Calculated properties

SrCuIn5 [P4/mmm] by DFT (r2SCAN) => volume 24.9 Å³/atom
CsRb$_{2}$SrBr$_{5}$ [Immm, #71] by r²SCAN+rVV10 => volume 42.5 Å³/atom
NiRhZnIn [Pmmm, #47] by DFT (r2SCAN) => volume 14.2 Å³/atom
Ra$_{2}$Cu$_{2}$AmNbO$_{8}$ [P4/mmm, #123] by r²SCAN+U => volume 13.9 Å³/atom
VSb$_{4}$O$_{12}$ [P1, #1] by r²SCAN+U => volume 12.0 Å³/atom
Tl$_{3}$Mg$_{2}$SbS$_{6}$ [C2/m, #12] by DFT (r2SCAN) => volume 23.3 Å³/atom
Rb2BaSrCl6 [P21/c] by r²SCAN+rVV10 => volume 34.4 Å³/atom
Na$_{2}$CdGeSe$_{4}$ [C2, #5] by r²SCAN+rVV10 => volume 25.9 Å³/atom
Cr$_{3}$FeCo$_{4}$ [I4/mmm, #139] by DFT (r2SCAN) => volume 11.7 Å³/atom
Ca$_{2}$Ni$_{3}$CuGa$_{4}$ [P$\bar{4}$m2, #115] by DFT (r2SCAN) => volume 16.7 Å³/atom
La$_{5}$Sn$_{3}$ [I4/mcm, #140] by DFT (r2SCAN) => volume 33.4 Å³/atom
Ba$_{2}$GdInS$_{5}$ [Cmc2$_{1}$, #36] by r²SCAN+rVV10 => volume 26.7 Å³/atom